PdNiIn3 in P-3m1 was studied in r2SCAN+rVV10, where its calculated band gap equals 0.0 eV.

P_N (next to 4 Hf) in LaCuHf2N4 in Cmcm (1 in 16) was studied in r²SCAN, where its lattice constant a equals 3.366 Å, its lattice constant b equals 11.10 Å, its lattice constant c equals 11.23 Å, its mean distance from the doped site to its 4 nearest neighbours equals 2.488 Å and its change in volume per atom equals 3.455 %.

Hg_Cu (q = 0) in Cu2HgO4 in I4_1/amd (28-atom cell, from the pure elements) was studied in r²SCAN, where its formation energy equals 2.0 eV.

As_S in In4Se3S in P6_3mc (1 in 6) was studied in DD-r2SCANH (remark: doubtful), where its net spin moment of the cell equals 0.997 μB.

Within r2SCAN+D3(BJ), a (10-10) slab of YSeF in P6_3/mmc (10.5 Å film) is found to have an electron affinity of 4.2 eV.

Within rev-vdW-DF2, W3Se3S2Te in Cm is found to have a formation energy of -0.6 eV/atom.

Zr3Ir2RhAl3 in P-62m was studied in MACE-MPA-0 (machine-learned potential) (remark: without LO-TO splitting), where its highest zone-center phonon frequency equals 307 cm-1.

Within MS1, the (101) surface of Sr3Ga2O6 in I4/mmm (3.8 Å film) is found to have an electron affinity of 2.9 eV.

Within LDA, a (110) slab of Ti3Te4 in C2/m (10.7 Å film) is found to have a surface energy of 0.9 J/m2.

V_Li (q = 0) in LiHSe in Cc (72-atom cell) was studied in LDA, where its calculated widest gap near the Fermi level equals 2.516 eV and its calculated gap between filled and empty levels equals 0.000 eV.

Within r2SCAN+SOC, a neutral C vacancy (site 7 of 7) in Hf3TaNb3C7 in Cm (42-atom cell, from the pure elements) (remark: doubtful: it includes the strain energy of another functional's geometry) is found to have a formation energy of 0.1 eV.

Within GGA-PBEsol, Ca2YZn3 in P4/mmm is found to have a lowest optical phonon at the zone centre (negative if imaginary) of 75.84 cm⁻¹.